Formula, Space group, Case, measured, Theory, Remark, Result
orthorhombic NiNbB, #63, -, -, DFT-r2SCAN, -, bulk modulus B 255 GPa
tetragonal HfGe7Se16, #81, -, -, r2SCAN+rVV10, -, magnetization M 0.00 μB/atom
Ge29Se27, Cm, -, -, r2SCAN+D4, -, formation energy per atom -0.16 eV per atom
cubic zinc sulfide, #205, -, "ZnS (sphalerite, F-43m): band gap = 3.6 eV (at Γ)", DFT-HSE06, -, calculated minimum direct band gap 2.37 eV
PbZn6In8Se20, I-4, -, -, r2SCAN+rVV10, -, G-modulus 20 GPa; modulus of elasticity 51 GPa
YSi, Fm-3m, (311) surface, -, r2SCAN+rVV10, perhaps lowered by a distortion, surface energy 0.83 J/m²
tetragonal SnCa2SrTe4, #139, -, -, DFT-r2SCAN, -, bulk modulus B 39 GPa
Pt4Br5F11, P1, -, -, r2SCAN+rVV10, -, magnetization M 0.00 μB/atom
orthorhombic Sc2CaSiS2, #63, -, -, DFT-r2SCAN, -, G-modulus 59 GPa; modulus of elasticity 143 GPa
K2MgP2S6, P21/c, -, -, r2SCAN+rVV10, -, ρ_calc 2.22 g/cm³; E_hull (compound itself excluded from the hull) -11 meV per atom; cohesive energy 3.69 eV per atom
Y4Rh3Pd9, Pm-3m, -, -, DFT-r2SCAN, -, bulk modulus B 143 GPa
Ca4TiSn3O12, P-1, -, -, DFT-r2SCAN, -, bulk modulus B 172 GPa
trigonal Sn4Ta3Hf6C6, #164, -, -, DFT-PBEsol, -, line resistivity at 8 nm linewidth and 300 K (square cross-section) 32.3 uOhm cm
CdSc2Te4, Fd-3m, neutral Cd vacancy, -, r2SCAN+rVV10, -, vacancy-induced Δμ_tot 0.00 μB
monoclinic Rh2BiTe3, #7, -, -, DFT-r2SCAN, -, formation energy per atom -0.42 eV per atom
tetragonal Ga7Pt2Ru4(001) surface, #139, -, -, DFT-r2SCAN, -, WF 3.36 eV